Computed values

| Compound | Case | Functional | Remark | Result |
|---|---|---|---|---|
| amorphous gallium-zinc oxide (2:1 Ga:Zn) | Ga atom (bonded to 4 O; 2.64 Å from the defect) at an O vacancy with one H 2.2 Å away (charge -1; as H on metal; the missing O was bonded to 2 Ga and 1 Zn; the metals nearest to the vacant site are Ga at 1.2 Å, Zn at 1.9 Å, Ga at 2.4 Å, Ga at 2.7 Å and Zn at 3.1 Å) | LAK on r2SCAN geometries | such values missed their lab check; a learned potential made the glass; metals trap two of the electrons | quadrupole interaction constant C_Q of the ⁷¹Ga nucleus 12.7 MHz |
| amorphous indium-gallium oxide (1:5 In:Ga) | Ga atom (bonded to 4 O at 1.84 to 1.87 Å), defect-free, melt-quenched sample 7 | HSE06 on r2SCAN geometries | such values missed their lab check; a learned potential made the glass | quadrupole interaction constant C_Q of the ⁷¹Ga nucleus -11.3 MHz |
| amorphous Ga-Zn oxide (Ga:Zn = 5:1) | Ga atom (bonded to 4 O at 1.81 to 1.86 Å) (the lower in coupling of 2 such), defect-free, quenched sample 6 | r2SCAN | such values missed their lab check; a learned potential made the glass | quadrupole interaction constant C_Q of the ⁷¹Ga nucleus -14.0 MHz; asymmetry parameter η of the electric field gradient tensor 0.40 |
| amorphous indium-gallium oxide (1:2 In:Ga) | Ga atom (bonded to 4 O; to 5 O without the defect; 2.47 Å from the defect) at an O vacancy holding one H (charge -1; as H on metal; the missing O was bonded to 3 Ga; nearest metals Ga at 1.9 Å, Ga at 2.2 Å, Ga at 2.5 Å, Ga at 2.5 Å and Ga at 2.9 Å) | LAK on r2SCAN geometries | such values missed their lab check; a learned potential made the glass; metals trap two of the electrons, and in HSE06 such forms are almost never as stable as charge +1; includes a lasting rearrangement of the glass | quadrupole interaction constant C_Q of the ⁷¹Ga nucleus 29.3 MHz |
| amorphous Ga2O3 | Ga atom (bonded to 4 O at 1.81 to 1.92 Å), defect-free, melt-quenched sample 5 | HSE06 on r2SCAN geometries | such values missed their lab check; a learned potential made the glass; the sign means little, as η is near 1 | quadrupole interaction constant C_Q of the ⁷¹Ga nucleus 21.6 MHz |
| a-InGaZnO (In:Ga:Zn = 2:3:1) | Ga atom (bonded to 4 O; 3.80 Å from the defect) at an O vacancy (charge 0; the missing O was bonded to 2 In and 2 Ga; nearest metals In at 1.9 Å, Ga at 1.9 Å, Ga at 2.4 Å, In at 2.4 Å and In at 3.6 Å) | r2SCAN | such values missed their lab check; a learned potential made the glass | quadrupole interaction constant C_Q of the ⁷¹Ga nucleus -30.0 MHz; asymmetry parameter η of the electric field gradient tensor 0.33 |
| a-InGaZnO (In:Ga:Zn = 1:4:1) | Ga atom (bonded to 5 O; 3.39 Å from the defect) at interstitial H (charge +1; as a hydroxyl; nearest metals Ga at 2.3 Å, In at 2.8 Å, Ga at 3.0 Å, Zn at 3.1 Å and Ga at 3.2 Å) | LAK on r2SCAN geometries | such values missed their lab check; a learned potential made the glass; includes a lasting rearrangement of the glass | quadrupole interaction constant C_Q of the ⁷¹Ga nucleus -8.7 MHz |